Computed values

Task: estimate the DFT (r2SCAN) result for the Si_In–Be_In pair in indium monophosphide (InP) (charge 0, Cs symmetry, local vibrational mode: the 8th highest of 12 found about its light atoms, in a phonon gap) (remark: its lab check passed, but had no case like this; further local modes may be missing; the cell may be too small).
Answer: ω_harm 247 cm^-1 and harmonic frequency with the defect's ²⁸Si replaced by ³⁰Si 247 cm^-1

Task: estimate the RPBE//r²SCAN+rVV10 result for the reaction O-Ta(NMe2)4* + OH → O-Ta(NMe2)3(NMeCH2)* + H2O (hydrogen abstraction by a radical; following O-H* + Ta(NMe2)5 → O-Ta(NMe2)4* + HNMe2; the grafted Ta is bonded to one O of the surface) on OH-terminated α-cristobalite SiO2(101) with 4.9 OH nm⁻² as single silanols (periodic cell with a 1.63 nm² cross section) (remark: not checked against measurements; no saddle was found).
Answer: effective activation barrier E_eff (maximum height of any state above any preceding state, desorption included) 0.06 eV

Q: What does optB88-vdW//rev-vdW-DF2 give for SiH3CH3 on the Si-terminated (10-12) surface of NbSi2 precovered with 9.1 Cl/nm² (simulation cell of 1.53 nm² in the surface plane) (remark: the same calculation in rev-vdW-DF2 missed its lab check on clean surfaces; the surface itself rearranges; an adsorbed state may be short-lived; the layer has a lower arrangement that the search missed; the search may have missed a lower arrangement of the layer; may include a further rebuilding of the surface; it binds differently on the clean surface)?
A: The adsorption energy penalty vs. the clean surface (positive = weaker binding) is 0.22 eV.

Task: estimate the ωB97M-V/SMD//B3LYP-D4 result for Ge-H cleavage, Ge(GeH3)3-H cluster for Ge, OH⁻ with N(CH3)4⁺, aqueous (with 3 additional explicit waters, etchant as a preformed complex at 1 M, direct adduct-free alternative to the lowest pathway located) (remark: this method missed its lab check; ωB97M-V's barriers for Ge and SiGe are far above those from measured etch rates).
Answer: ΔG‡ at 25 °C (maximum rise in G from the reactants or any prior minimum) 123.2 kJ/mol